| Crystal | Symmetry | Case | Theory | Remark | Result |
|---|---|---|---|---|---|
| germanium | #227 | under a constant hydrostatic tension of 2 GPa, in tension along [111], other stresses relaxed, stress and strain counted from the hydrostatic state | DFT-r2SCAN | - | ε_trans along [1-10] at ε_axial = +15% -0.8 %; ε_trans along [1-10] at ε_axial = +16% -0.8 %; ε_trans along [1-10] at ε_axial = +17.5% -0.8 %; ε_trans along [1-10] at ε_axial = +20% -0.7 % |
| LiNbO3 | R3c | LiNbO3-type structure, in compression along [0001], other stresses relaxed | DFT-r2SCAN | - | lateral strain ε_lat parallel to [2-1-10] at 12% axial shortening 3.6 %; lateral strain ε_lat parallel to [2-1-10] at 14% axial shortening 4.1 %; lateral strain ε_lat parallel to [2-1-10] at 16% axial shortening 4.5 % |
| aluminum nitride | #186 | wurtzite structure, under a constant hydrostatic pressure of 4 GPa, in tension along [2-1-10], other stresses relaxed, stress and strain counted from the hydrostatic state | DFT-r2SCAN | - | ε_trans along [0001] at ε_axial = +1% -0.2 %; ε_trans along [0001] at ε_axial = +2.5% -0.5 %; ε_trans along [0001] at ε_axial = +5% -1.2 %; ε_trans along [0001] at ε_axial = +7.5% -1.9 %; ε_trans along [0001] at ε_axial = +10% -2.7 %; ε_trans along [0001] at ε_axial = +12.5% -3.6 % |
| InP | F-43m | in compression along [111], other stresses relaxed | DFT-r2SCAN | - | lateral strain ε_lat parallel to [1-10] at 23.1% axial shortening 6.9 %; lateral strain ε_lat parallel to [1-10] at 24% axial shortening 7.2 %; lateral strain ε_lat parallel to [1-10] at 26% axial shortening 8.1 % |
| molybdenum disilicide | #139 | C11b structure, in compression along [110], other stresses relaxed | DFT-r2SCAN | - | lateral strain ε_lat parallel to [001] at 0.8% axial shortening 0.1 %; lateral strain ε_lat parallel to [001] at 2% axial shortening 0.3 %; lateral strain ε_lat parallel to [001] at 4% axial shortening 0.8 %; lateral strain ε_lat parallel to [001] at 6% axial shortening 1.3 %; lateral strain ε_lat parallel to [001] at 8% axial shortening 1.9 %; lateral strain ε_lat parallel to [001] at 10% axial shortening 2.7 % |
| silicon | #227 | ordered Ge-for-Si substitution (1 per 16 Si sites), neutral Si15Ge cell of symmetry F-43m, in tension along [111], other stresses relaxed | DFT-r2SCAN | - | lateral strain ε_lat normal to the plane containing the load axis and [1-10] at 15% longitudinal tensile strain -1.4 %; lateral strain ε_lat normal to the plane containing the load axis and [1-10] at 17.5% longitudinal tensile strain -1.6 %; lateral strain ε_lat normal to the plane containing the load axis and [1-10] at 20% longitudinal tensile strain -1.7 %; lateral strain ε_lat normal to the plane containing the load axis and [1-10] at 22.5% longitudinal tensile strain -1.7 % |
| diplatinum silicide | #139 | in tension along [110], other stresses relaxed | DFT-r2SCAN | past the peak, where the crystal may have given way | lateral strain ε_lat normal to the plane containing the load axis and [001] at 2.5% longitudinal tensile strain 0.1 % |
| TaN | P-6m2 | WC-type structure, in compression along [2-1-10], other stresses relaxed | DFT-r2SCAN | - | ε_trans (⊥ load, ⊥ [0001]) at ε_axial = −12% 2.9 %; ε_trans (⊥ load, ⊥ [0001]) at ε_axial = −14% 3.4 %; ε_trans (⊥ load, ⊥ [0001]) at ε_axial = −16% 3.9 %; ε_trans (⊥ load, ⊥ [0001]) at ε_axial = −18% 4.4 %; ε_trans (⊥ load, ⊥ [0001]) at ε_axial = −20% 4.9 % |
| nickel monoaluminide | #221 | under a constant hydrostatic pressure of 8 GPa, in tension along [111], other stresses relaxed, stress and strain counted from the hydrostatic state | DFT-r2SCAN | past the first instability in r2SCAN | ε_trans along [1-10] at ε_axial = +15% -3.1 %; ε_trans along [1-10] at ε_axial = +17.5% -3.6 %; ε_trans along [1-10] at ε_axial = +20% -4.1 %; ε_trans along [1-10] at ε_axial = +22.5% -4.6 %; ε_trans along [1-10] at ε_axial = +25% -5.1 %; ε_trans along [1-10] at ε_axial = +27.5% -5.6 % |
| cadmium telluride | #216 | in tension along [111], other stresses relaxed | DFT-r2SCAN | - | ε_trans along [1-10] at ε_axial = +15% -2.8 %; ε_trans along [1-10] at ε_axial = +15.7% -2.8 %; ε_trans along [1-10] at ε_axial = +16.2% -2.8 %; ε_trans along [1-10] at ε_axial = +16.9% -2.7 %; ε_trans along [1-10] at ε_axial = +17.5% -2.6 % |
| gold | #225 | in tension along [110], other stresses relaxed | DFT-r2SCAN | - | ε_trans along [001] at ε_axial = +1% -0.8 %; ε_trans along [001] at ε_axial = +2.5% -2.1 %; ε_trans along [001] at ε_axial = +3.1% -2.6 %; ε_trans along [001] at ε_axial = +3.8% -3.1 %; ε_trans along [001] at ε_axial = +4.3% -3.5 %; ε_trans along [001] at ε_axial = +5% -4.1 % |
| AuAl2 | Fm-3m | fluorite-type structure, in tension along [100], other stresses relaxed | DFT-r2SCAN | - | ε_trans along [010] at ε_axial = +15% -5.2 % |